Calculations on GaIr$_2$Sm$_2$ (space group Immm, no. 71) with r2SCAN meta-GGA yield a shear modulus of 37 GPa and a modulus of elasticity of 101 GPa.
With the study of adsorption in HSE06+D4 (starting from r2SCAN+rVV10's structures), we obtain for a (112) slab of Sn$_3$AgSr (space group I4mm, no. 107) an E$_{ads}$ of HCOO (HSE06+D4) of -1.98 eV.
Calculations on a (111) slab of Rh$_{14}$Ni (space group P4$_2$/mnm, no. 136) with r2SCAN meta-GGA yield a surface energy σ of 2.1 J m⁻².
Calculations on Zr$_4$MgC$_3$ (space group R$\bar{3}$m, no. 166) with r2SCAN meta-GGA yield a bulk modulus K of 124 GPa.
Calculations on a (010) slab of U$_2$Ge$_3$Si$_3$ (space group Pmmm, no. 47) with r2SCAN meta-GGA yield a surface energy σ of 1.4 J m⁻².
With PBE0, we obtain for Ba$_7$CrO$_{16}$ (space group Cm, no. 8) a mean atomic volume of 17 Å^3/atom.
Calculations on Ag$_3$SbTe$_3$ (space group Pnma, no. 62) with r2SCAN+rVV10 yield a bulk modulus K of 24 GPa.
Calculations on ZnCd$_2$MgTe$_4$ (space group I$\bar{4}$, no. 82) with HSE06 hybrid DFT yield a computed smallest direct gap of 2.12 eV.
Calculations on marcasite-type cobalt ditelluride with r2SCAN meta-GGA yield a maximum atomic magnetic moment μ$_{max}$ of 1.17 μB, a μ_0M_s of 0.17 T, a magnitude of the spin polarisation P at the Fermi energy of 100 % and an energy by which FM order is favored over the best competing order of 86 meV per magnetic atom.
Calculations on a (10$\bar{1}$2) slab of Al$_2$GdSi$_2$ (space group P$\bar{3}$m1, no. 164) with r2SCAN meta-GGA yield a work function Φ of 4.2 eV.
Calculations on NiTlS (space group P4/nmm, no. 129) with r2SCAN meta-GGA (remark: the magnetic order is undecided) yield a maximum atomic magnetic moment μ$_{max}$ of 0.79 μB, a μ_0M_s of 0.00 T, a magnitude of the spin polarisation P at the Fermi energy of 0.00 % and an energy by which FM order is favored over the best competing order of -2 meV per magnetic atom.
With r2SCAN meta-GGA, we obtain for $\mathrm{B_{i}}$ in TaHfN$_2$ (space group Pbcm, no. 57) a B-induced change in net cell magnetic moment (one atom added) of 0.00 μB.
Calculations on Bi$_2$Sr$_2$S$_5$ (space group Pnma, no. 62) with r2SCAN+rVV10 yield a shear modulus of 21 GPa and a modulus of elasticity of 54 GPa.
Calculations on LiCaN (space group P42/mmc) with HSE06 hybrid DFT yield a total magnetic moment per atom of 0.0 Bohr magnetons per atom.
Calculations on Bi$_2$SrO$_6$ (space group P$\bar{3}$1m, no. 162) with GGA-PBEsol yield a shear modulus of 36 GPa and a modulus of elasticity of 93 GPa.
With r2SCAN meta-GGA, we obtain for Lu$_2$Se (space group P6$_3$/mmc, no. 194) a mean atomic volume of 26 Å^3/atom.